Computed values

optB88-vdW on rev-vdW-DF2 geometries run on bare WC(0001), ending in W, ordered monolayer of the carboxylic acid C9H18O2 (R-COOH → RCOO* + ½ H2, R = octyl), 3.9 molecules per nm², 2 per cell (remark: this kind of calculation missed its lab check; such changes were mostly too negative; noisy by about 0.05 eV; a carboxylate has bent over, and binds through its carbon too) finished: WF shift vs. uncoated substrate = -1.32 eV
r²SCAN+rVV10 on rev-vdW-DF2 geometries run on bare GaN(10-10), ordered monolayer of the carboxylic acid C12H22O2 (R-COOH → RCOO* + H*, R = undec-10-enyl, H* on a surface anion), 4.06 molecules per nm², 2 per cell (remark: this kind of calculation missed its lab check; such changes were mostly too negative) finished: work function shift ΔΦ on coating (vacuum-level step, excluding band bending) = -0.66 eV
r²SCAN+rVV10 on rev-vdW-DF2 geometries run on adsorbate-free Ti(0001) surface, ordered monolayer of the thiol C6H6S (R-SH → RS* + ½ H2, R = phenyl), 4.49 molecules per nm², 2 per cell (remark: this kind of calculation missed its lab check; r2SCAN+rVV10's magnetism here may be an artefact; such changes were mostly too negative; a ring has leant over, and binds through its carbons; without spin, though the layer may be magnetic) finished: WF shift vs. uncoated substrate = -1.98 eV
r²SCAN+rVV10 on rev-vdW-DF2 geometries run on bare α-Al2O3(0001), ordered monolayer of the carboxylic acid C19H38O2 (R-COOH → RCOO* + H*, R = octadecyl, H* on a surface anion), 2.56 molecules per nm², 1 per cell (remark: this kind of calculation missed its lab check; such changes were mostly too negative) finished: work function shift ΔΦ on coating (vacuum-level step, excluding band bending) = -0.92 eV